First-principles data

Calculations on Ce-doped polar orthorhombic ZrO2 (Pca2₁) with Ce on 6.25% of cation sites (stress-free, one quasi-random Zr30Ce2O64 cell, uniform polarization reversal through the tetragonal structure) with r2SCAN+rVV10 yield a saddle-point volume per cation site of 34.41 Å³ and a calculated electronic band gap (at the transition state) of 2.6 eV. With r2SCAN+rVV10, we obtain for wz-AlN with Zr and compensating vacancies on 12.5% and 4.17% of the cation lattice sites, respectively (stress-free, one quasi-random Al40Zr6N48 cell, uniform polarization reversal through the layered hexagonal structure) a saddle-point volume per cation site of 20.71 Å³, a transition-state c/a ratio of 1.283 and a calculated electronic band gap (at the transition state) of 2.6 eV. With r2SCAN+rVV10, we obtain for Ce-doped polar orthorhombic HfO2 (Pca2₁) with Ce on 6.25% of cation sites (clamped to the polar phase's (001) plane at -3% biaxial strain, in its own lowest orientation, one quasi-random Hf30Ce2O64 cell) a volume per cation of 33.10 Å³ and a σ_∥ (mean in-plane stress, tensile positive) of -5.3 GPa. With r2SCAN+rVV10, we obtain for ZrO2 with the monoclinic P21/c structure and dual cation substitution by Al (6.25%) and Ta (6.25%) (clamped to the polar phase's (001) plane at +2% biaxial strain, in its own lowest orientation, one quasi-random Zr28Al2Ta2O64 cell) a volume per cation of 34.73 Å³ and a σ_∥ (mean in-plane stress, tensile positive) of 1.0 GPa. Calculations on Al/Ge co-doped ZrO2 (6.25/3.12 cat.%, antipolar o-phase, Pbca) with 1.56% of its O sites vacant for charge balance (stress-free, one quasi-random Zr29Al2GeO63 cell) with r2SCAN+rVV10 yield a volume per cation of 33.04 Å³. With r2SCAN+rVV10, we obtain for monoclinic (P21/c) ZrO2 with Gd on 12.5% of the cation sites and compensating vacancies on 3.12% of the O sites (clamped to the polar phase's (111) plane at +2% biaxial strain, in its own lowest orientation, one quasi-random Zr28Gd4O62 cell) a volume per cation of 34.97 Å³ and a σ_∥ (mean in-plane stress, tensile positive) of -1.2 GPa. With r2SCAN+rVV10, we obtain for Y:Hf0.5Zr0.5O2 in the antipolar Pbca phase, 18.8 cation% Y, with compensating V_O on 4.69% of O sites (stress-free, one quasi-random Hf13Zr13Y6O61 cell) (remark: the antipolar phase is strongly distorted; a more distorted form of the stress-free antipolar phase is lower) a volume per cation of 34.22 Å³. Calculations on polar orthorhombic (Pca21) HfO2 with Ce on 12.5% of the cation sites, with the dopants filling adjacent cation planes in turn, normal to the polar phase's a axis (stress-free, Hf28Ce4O64 cell, uniform polarization reversal through the tetragonal structure) with r2SCAN+rVV10 (remark: the tetragonal structure is no minimum here, so the path may pass by others) yield a saddle-point volume per cation site of 34.03 Å³ and a calculated electronic band gap (at the transition state) of 2.5 eV. With r2SCAN+rVV10, we obtain for wurtzite Al0.67Sc0.33N containing 16.7 at.% boron relative to total cations ((0001) film at -3% biaxial strain, one quasi-random Al24Sc16B8N48 cell, uniform polarization reversal through the layered hexagonal structure) a saddle-point volume per cation site of 20.95 Å³, a transition-state c/a ratio of 1.590 and a calculated electronic band gap (at the transition state) of 2.6 eV. Calculations on GaN in the flat-layer P6_3/mmc-type hexagonal structure (planarity imposed), 33.3% of cation sites occupied by Nd (stress-free, one quasi-random Ga32Nd16N48 cell) with r2SCAN+rVV10 yield a volume per cation of 28.34 Å³ and a c-to-a ratio of 1.443. With r2SCAN+rVV10, we obtain for Ti-doped polar orthorhombic HfO2 (Pca2₁) with Ti on 6.25% of cation sites (clamped to the polar phase's (111) plane at +3% biaxial strain, in its own lowest orientation, one quasi-random Hf30Ti2O64 cell) a volume per cation of 34.05 Å³ and a σ_∥ (mean in-plane stress, tensile positive) of 7.4 GPa. With r2SCAN+rVV10, we obtain for wurtzite AlN containing 8.33 at.% gadolinium relative to total cations (stress-free, one quasi-random Al44Gd4N48 cell, uniform polarization reversal through the layered hexagonal structure) (remark: 4f levels left out) a saddle-point volume per cation site of 20.76 Å³, a transition-state c/a ratio of 1.273 and a calculated electronic band gap (at the transition state) of 3.1 eV.